TaCoP [Pnma] / BEEF-vdW / DOS near E<sub>F</sub> (about ±0.4 eV) 0.675 states/eV per atom
HfSnPt<sub>2</sub>Te<sub>8</sub> [C2/m] / rev-vdW-DF2 / DOS near E<sub>F</sub> (about ±0.4 eV) 0.382 states/eV per atom
Ti3Mn8Al [P3m1] / vdW-DF3-opt1 / DOS near E<sub>F</sub> (about ±0.4 eV) 1.150 states/eV per atom
CoNiAl<sub>4</sub>O<sub>8</sub> [F-43m] / revTPSS (remark: not the ground state) / DOS near E<sub>F</sub> (about ±0.4 eV) 0.278 states/eV per atom / spin polarization near the Fermi level -100 % / maximum site-projected spin moment 2.566 Bohr magnetons
L10 NiFe, uniaxial [100] strain of +3% / r2SCAN (remark: not the ground state) / DOS near E<sub>F</sub> (about ±0.4 eV) 0.879 states/eV per atom / spin polarization near the Fermi level 7.00 % / maximum site-projected spin moment 2.976 Bohr magnetons; vs experimental value: unstrained Fe0.5Ni0.5 (alloy, Fm-3m): ordered moment 2.54 μB (single crystal, for Fe, 300 K, disordered, neutron scattering)
Cd<sub>2</sub>SnS<sub>3</sub> [C2/m], Immm-type ordering / LDA / DOS near E<sub>F</sub> (about ±0.4 eV) 0.130 states/eV per atom
Sn<sub>2</sub>N<sub>3</sub>O<sub>10</sub> [Cm] / LDA / DOS near E<sub>F</sub> (about ±0.4 eV) 0.245 states/eV per atom
Nb7Ni [R-3m], +1% uniaxial strain along [11-20] / HSE06 / DOS near E<sub>F</sub> (about ±0.4 eV) 0.734 states/eV per atom / strain energy 0.763 meV per atom / tension-positive uniaxial stress 1.526 GPa
MnW3Co8 [P-4m2], on the lattice of NbW3Co8 / HSE12 / DOS near E<sub>F</sub> (about ±0.4 eV) 0.265 states/eV per atom / spin polarization near the Fermi level -23.82 % / maximum site-projected spin moment 4.138 Bohr magnetons
NiTi [P31m], at 8 GPa / PBEsol / DOS near E<sub>F</sub> (about ±0.4 eV) 1.125 states/eV per atom / maximum site-projected spin moment 0.001 Bohr magnetons
Mo<sub>2</sub>TiPtSe<sub>8</sub> [P2/m], at 2 GPa / GFN1-xTB (tight binding) (remark: doubtful: it relaxed to a cell whose proportions differ from the given one's by over 8%) / DOS near E<sub>F</sub> (about ±0.4 eV) 1.102 states/eV per atom
rhombohedral WCoY2O6 [R-3], alternating spin-up and spin-down (0001) planes / PBEsol / DOS near E<sub>F</sub> (about ±0.4 eV) 0.402 states/eV per atom / spin polarization near the Fermi level 40.55 % / maximum site-projected spin moment 1.891 Bohr magnetons / E − E(FM start) -19.54 meV per Co atom